compound, symmetry, case, theory, cleavage energy [J/m²]
germanium phosphide (GeP), "C2/m, monoclinic", "ultrathin sheet, 1L", MACE-MPA-0+D3(BJ) (machine-learned potential), 0.59